{"formula": "reaction Ti(CH3)2Cp2* → Ti(CH3)2(Cp)* + (Cp)* on Si-terminated C54-TiSi2(111) precovered with 5.5 I per nm²", "case": "surface cell area 1.82 nm²", "xc": "optB88-vdW//rev-vdW-DF2", "remark": "the same calculation in rev-vdW-DF2 missed its lab check on clean surfaces' barriers; the surface itself rearranges; DFT didn't follow the whole path", "forward barrier E_a,fwd, referenced to the adsorbed reactant [eV]": 1.42}
{"formula": "MoSi2(110) surface step SiBr2I(a) → SiBr2(a) + I(a) (tetragonal phase, Mo/Si-terminated)", "xc": "optB88-vdW//rev-vdW-DF2", "remark": "the same calculation in rev-vdW-DF2 missed its lab check; further bonds break past the saddle", "forward barrier E_a,fwd, referenced to the adsorbed reactant [eV]": 0.13}
{"formula": "reaction Ru(dmpd)2* → Ru(dmpd)* + dmpd* on Ru(0001) precovered with 1.3 dmpd per nm²", "case": "1.59 nm² cell, dmpd: 2,4-dimethylpentadienyl", "xc": "RPBE//rev-vdW-DF2", "remark": "the saddle is mainly another motion than the bond's breaking; the reactant is unbound in this method, so this means little", "forward barrier E_a,fwd, referenced to the adsorbed reactant [eV]": 1.45}
{"formula": "dissociation of adsorbed NbCl5 into adsorbed NbCl4 and Cl on the Nb-covered, Si-terminated NbSi2(10-12) surface (16.9 Nb nm⁻²)", "case": "surface cell area 1.53 nm²", "xc": "optB88-vdW//rev-vdW-DF2", "remark": "the same calculation in rev-vdW-DF2 missed its lab check on clean surfaces' barriers; the surface itself rearranges; the layer rearranges into a lower form than its reference; an adsorbed state may be short-lived; it may split as it lands; counts from the reactant's rearranged layer; the top may be too high, as its layer is in a higher form than the reactant's; the layer is metastable; only an estimate, as no saddle converged", "forward barrier E_a,fwd, referenced to the adsorbed reactant [eV]": 0.18}
{"formula": "splitting of surface-bound Ru(CH2C(CH)CH2)(CO)3 into Ru(CO)3 and CH2C(CH)CH2 adsorbates on the aluminum/ruthenium-terminated (110) face of RuAl", "xc": "rev-vdW-DF2", "remark": "this method missed its lab check; a ligand is bound by another atom than usual; the barrier may be far too high, as the path may not begin at the reactant's lowest pose", "forward barrier E_a,fwd, referenced to the adsorbed reactant [eV]": 0.73}
{"formula": "bond-breaking step MoOCl4* → MoCl4* + O* on silicon-precovered molybdenum (321), 5.4 Si nm⁻²", "case": "surface cell area 1.11 nm²", "xc": "r²SCAN+rVV10//rev-vdW-DF2", "remark": "the same calculation in rev-vdW-DF2 missed its lab check on clean surfaces' barriers; it may split as it lands; the barrier may be too high, as the path starts above the reactants' lowest state; further bonds break past the saddle", "forward barrier E_a,fwd, referenced to the adsorbed reactant [eV]": 0.53}
{"formula": "reaction C2H2* → 2 CH* on Al-terminated D023-ZrAl3(110)", "xc": "r²SCAN+rVV10//rev-vdW-DF2", "remark": "the same calculation in rev-vdW-DF2 missed its lab check", "forward barrier E_a,fwd, referenced to the adsorbed reactant [eV]": 1.29, "E_TS − E(gas-phase reactant) [eV]": -1.50}
{"formula": "reaction Si2H6* → 2 SiH3* on Co/Si-terminated CoSi(100) precovered with 1.9 (EtCp) per nm²", "case": "surface cell area 1.56 nm²", "xc": "rev-vdW-DF2", "remark": "this method missed its lab check on clean surfaces' barriers; it may split as it lands; the barrier may be too high, as the path starts above the reactants' lowest state; a lower path, on which other bonds change too, may exist", "forward barrier E_a,fwd, referenced to the adsorbed reactant [eV]": 1.29}
{"formula": "reaction Zr(MeCp)2* → Zr(cyclo[C(CH2)CHCHCHCH])(MeCp)* + H* on Si-terminated ZrSi2(021) (axes c < a < b)", "xc": "RPBE//rev-vdW-DF2", "forward barrier E_a,fwd, referenced to the adsorbed reactant [eV]": 1.50}
{"formula": "Al(CH3)2Cl(ads) → Al(CH3)2(ads) + Cl(ads) on Al-terminated Al3Ta(110), N(CH3)2-precovered at 3.6 nm⁻²", "case": "surface cell area 1.4 nm²", "xc": "r²SCAN+rVV10//rev-vdW-DF2", "remark": "the same calculation in rev-vdW-DF2 missed its lab check on clean surfaces' barriers; the layer rearranges into a higher form than its reference, and a lower one may exist", "forward barrier E_a,fwd, referenced to the adsorbed reactant [eV]": 0.70, "E_TS − E(gas-phase reactant) [eV]": -0.26}
{"formula": "CH3CH(CH3)OH* → CH3CH(CH3)O* + H* step on an Rh(111) slab with 2.5 Me-amd per nm² already adsorbed", "case": "1.57 nm² cell, Me-amd: N,N'-dimethylacetamidinate", "xc": "r²SCAN+rVV10//rev-vdW-DF2", "remark": "the same calculation in rev-vdW-DF2 missed its lab check on clean surfaces' barriers; the slab's lower magnetic state isn't used", "forward barrier E_a,fwd, referenced to the adsorbed reactant [eV]": 0.62}
{"formula": "reaction AlH(iPr-amd)* → AlH* + iPr-amd* on Al/Cu-terminated θ-CuAl2(101)", "case": "iPr-amd: N,N'-diisopropylacetamidinate", "xc": "optB88-vdW//rev-vdW-DF2", "remark": "the same calculation in rev-vdW-DF2 missed its lab check", "forward barrier E_a,fwd, referenced to the adsorbed reactant [eV]": 0.80}
{"formula": "the reaction CH3CH2I* → CH2CH2I* + H* on Ir(111) precovered with 11.6 F per nm²", "case": "1.03 nm² cell", "xc": "rev-vdW-DF2", "remark": "this method missed its lab check on clean surfaces' barriers", "forward barrier E_a,fwd, referenced to the adsorbed reactant [eV]": 0.97, "reverse barrier referenced to the products adsorbed separately [eV]": 0.98, "ΔΔE_TS (covered − clean, each vs. gas phase) [eV]": -0.46}
{"formula": "reaction Ni(CH2CHCH2)(Cp)* → Ni(CH2CHCH)(Cp)* + H* on Ni-terminated δ-Ni2Si(100) (axes b < a < c) precovered with 22.9 Ni per nm²", "case": "surface cell area 1.05 nm²", "xc": "r²SCAN+rVV10//rev-vdW-DF2", "remark": "the same calculation in rev-vdW-DF2 missed its lab check on clean surfaces' barriers; may include the slab's own magnetism; an adsorbate's ring lies on the surface, and has nearly left its metal; an adsorbed state may be short-lived; the barrier may be too high, as the path starts above the reactants' lowest state; the program warned about an electronic state", "forward barrier E_a,fwd, referenced to the adsorbed reactant [eV]": 0.40}
{"formula": "reaction AlH3(N(CH3)3)* → AlH2(N(CH3)3)* + H* on Al-terminated Al3Ti(110) precovered with 15.0 F per nm²", "case": "surface cell area 1.4 nm²", "xc": "r²SCAN+rVV10//rev-vdW-DF2", "remark": "the same calculation in rev-vdW-DF2 missed its lab check on clean surfaces' barriers; the surface itself rearranges; the layer rearranges into a lower form than its reference; an adsorbed state may be short-lived; it may split as it lands; the layer has a lower arrangement that the search missed; the barrier may be far too high, as the path may not begin at the reactant's lowest pose; counts from the reactant's rearranged layer; the top may be too high, as its layer is in a higher form than the reactant's; may include a further rebuilding of the surface", "forward barrier E_a,fwd, referenced to the adsorbed reactant [eV]": 1.00}
{"formula": "the reaction SiH3SiH2* → SiH3* + SiH2* on Ru/Si-terminated CsCl-type RuSi(110) precovered with 8.2 Si per nm²", "case": "0.97 nm² cell", "xc": "r²SCAN+rVV10//rev-vdW-DF2", "remark": "the same calculation in rev-vdW-DF2 missed its lab check on clean surfaces' barriers; the surface itself rearranges; an adsorbed state may be short-lived", "forward barrier E_a,fwd, referenced to the adsorbed reactant [eV]": 0.24}
{"formula": "the reaction Pt(CH3)(Cp)* → Pt(CH3)* + (Cp)* on Pt(111)", "xc": "r²SCAN+rVV10//rev-vdW-DF2", "remark": "the same calculation in rev-vdW-DF2 missed its lab check; an adsorbate's ring lies on the surface, and has nearly left its metal; the saddle has no imaginary mode on a rigid slab", "forward barrier E_a,fwd, referenced to the adsorbed reactant [eV]": 0.47}
{"formula": "the reaction Si2H6* → SiH3SiH2* + H* on Si-terminated NiSi2(111) precovered with 7.8 CO per nm²", "case": "1.15 nm² cell", "xc": "rev-vdW-DF2", "remark": "this method missed its lab check on clean surfaces' barriers; the surface itself rearranges; the layer rearranges into a lower form than its reference; the layer has a lower arrangement that the search missed; counts from the reactant's rearranged layer; the top may be too high, as its layer is in a higher form than the reactant's; the layer is metastable; only an estimate, as no saddle converged", "forward barrier E_a,fwd, referenced to the adsorbed reactant [eV]": 0.60}
{"formula": "breakdown of HfH(NH2) already adsorbed on Hf/N-terminated HfN(100) into HfH* and NH2*", "xc": "r²SCAN+rVV10//rev-vdW-DF2", "remark": "the same calculation in rev-vdW-DF2 missed its lab check", "forward barrier E_a,fwd, referenced to the adsorbed reactant [eV]": 1.41}
{"formula": "the reaction SiHBr* → SiBr* + H* on Si-terminated Mo5Si3(110)", "xc": "rev-vdW-DF2", "remark": "this method missed its lab check", "forward barrier E_a,fwd, referenced to the adsorbed reactant [eV]": 0.56}
{"formula": "reaction Al(C2H5)3* → Al(C2H5)2* + C2H5* on Al-terminated γ-TiAl(110) precovered with 8.8 Cl per nm²", "case": "surface cell area 1.37 nm²", "xc": "r²SCAN+rVV10//rev-vdW-DF2", "remark": "the same calculation in rev-vdW-DF2 missed its lab check on clean surfaces' barriers; the surface itself rearranges; the layer rearranges into a lower form than its reference; an adsorbed state may be short-lived; counts from the reactant's rearranged layer; the top may be too high, as its layer is in a higher form than the reactant's; the search may have missed a lower arrangement of the layer; may include a further rebuilding of the surface; the layer is metastable; the slab's lower magnetic state isn't used", "forward barrier E_a,fwd, referenced to the adsorbed reactant [eV]": 0.43}
{"formula": "SiHCl2–H bond-breaking step SiH2Cl2* → SiHCl2* + H* on Si-terminated CoSi2(111) with 1.3 iPr-amd nm⁻² preadsorbed", "case": "1.49 nm² cell, iPr-amd: N,N'-diisopropylacetamidinate", "xc": "RPBE//rev-vdW-DF2", "remark": "the reactant is unbound in this method, so this means little", "forward barrier E_a,fwd, referenced to the adsorbed reactant [eV]": 1.69}
{"formula": "the reaction Rh(Me-amd)(CO)* → Rh(Me-amd)* + CO* on Si-terminated MnP-type RhSi(011) (axes b < a < c) precovered with 15.2 Si per nm²", "case": "1.58 nm² cell, Me-amd: N,N'-dimethylacetamidinate", "xc": "RPBE//rev-vdW-DF2", "remark": "the surface itself rearranges; an adsorbed state may be short-lived; the barrier may be far too high, as the path may not begin at the reactant's lowest pose", "forward barrier E_a,fwd, referenced to the adsorbed reactant [eV]": 0.87}
{"formula": "the reaction AlHF* → AlH* + F* on Al-terminated Ni2Al3(10-11)", "xc": "r²SCAN+rVV10//rev-vdW-DF2", "remark": "the same calculation in rev-vdW-DF2 missed its lab check", "forward barrier E_a,fwd, referenced to the adsorbed reactant [eV]": 0.32}
{"formula": "the reaction SiH3N(CH3)2* → SiH2N(CH3)2* + H* on Si-terminated IrSi(011) (axes b < a < c) precovered with 19.1 Ir per nm²", "case": "1.57 nm² cell", "xc": "r²SCAN+rVV10//rev-vdW-DF2", "remark": "the same calculation in rev-vdW-DF2 missed its lab check on clean surfaces' barriers; it may split as it lands; the saddle is mainly another motion than the bond's breaking", "forward barrier E_a,fwd, referenced to the adsorbed reactant [eV]": 0.06}
{"formula": "the reaction SiHCl3* → SiHCl2* + Cl* on Si-terminated tetragonal WSi2(112) precovered with 8.0 Cl per nm²", "case": "1.24 nm² cell", "xc": "r²SCAN+rVV10//rev-vdW-DF2", "remark": "the same calculation in rev-vdW-DF2 missed its lab check on clean surfaces' barriers; the surface itself rearranges; the layer rearranges into a lower form than its reference; the layer has a lower arrangement that the search missed; counts from the reactant's rearranged layer; the top may be too high, as its layer is in a higher form than the reactant's; may include a further rebuilding of the surface", "forward barrier E_a,fwd, referenced to the adsorbed reactant [eV]": 3.99}
{"formula": "Ni(C2H4)Cl(ads) → NiCl(ads) + C2H4(ads) on Ni(111)", "xc": "RPBE//rev-vdW-DF2", "forward barrier E_a,fwd, referenced to the adsorbed reactant [eV]": 0.72}
{"formula": "reaction Ta(N(CH3)2)5(NH3)* → Ta(HN(CH3)2)(N(CH3)2)4(NH2)* on N-terminated ε-TaN(10-11)", "xc": "r²SCAN+rVV10//rev-vdW-DF2", "remark": "the same calculation in rev-vdW-DF2 missed its lab check; further bonds break past the saddle", "forward barrier E_a,fwd, referenced to the adsorbed reactant [eV]": 0.27}
{"formula": "reaction Ni(CH3CH(CH3)NC(CH3)NC(CH3)CH3)(iPr-amd)* → Ni(iPr-amd)* + CH3CH(CH3)NC(CH3)NC(CH3)CH3* on Al-terminated NiAl(100)", "case": "iPr-amd: N,N'-diisopropylacetamidinate", "xc": "optB88-vdW//rev-vdW-DF2", "remark": "the same calculation in rev-vdW-DF2 missed its lab check; only an estimate, as no saddle converged", "forward barrier E_a,fwd, referenced to the adsorbed reactant [eV]": 0.62}
{"formula": "the reaction MoCl5* → MoCl4* + Cl* on Si-terminated Mo3Si(110) precovered with 5.9 CH3 per nm²", "case": "1.35 nm² cell", "xc": "RPBE//rev-vdW-DF2", "remark": "the layer rearranges into a higher form than its reference, and a lower one may exist; the reactant is unbound in this method, so this means little", "forward barrier E_a,fwd, referenced to the adsorbed reactant [eV]": 0.44}
{"formula": "reaction AlH3(N(CH3)3)* → AlH2(N(CH3)3)* + H* on Al/Sc-terminated Al3Sc(111) precovered with 3.4 N(CH3)2 per nm²", "case": "surface cell area 1.16 nm²", "xc": "optB88-vdW//rev-vdW-DF2", "remark": "the same calculation in rev-vdW-DF2 missed its lab check on clean surfaces' barriers; the layer rearranges into a higher form than its reference, and a lower one may exist; an adsorbed state may be short-lived", "forward barrier E_a,fwd, referenced to the adsorbed reactant [eV]": 0.11}
{"formula": "elementary step C2H5* → C2H4* + H* on the Al/Cu-terminated η2-CuAl(001) surface, with cell axes ordered b < c < a", "xc": "rev-vdW-DF2", "remark": "this method missed its lab check", "forward barrier E_a,fwd, referenced to the adsorbed reactant [eV]": 1.32}